DFT results

α-cristobalite SiO2 (space group P41212), (001) surface, 10.6 Å film | N12-SX | electron affinity: 3.6 eV; vs experiment: SiO2 (phase not stated): electron affinity 0.9 eV
BaTiV2O8 (space group C2/m, No. 12), (110) face, 4.7 Å film | r²SCAN | electron affinity: 4.9 eV
TiSnS4 (space group Imma, No. 74), (110) face, 7.5 Å film | DFT-LDA | electron affinity: 5.6 eV
B5P2AsSb2 (space group R3m, No. 160), (11-20) face, 3.4 Å film | r²SCAN | electron affinity: 4.1 eV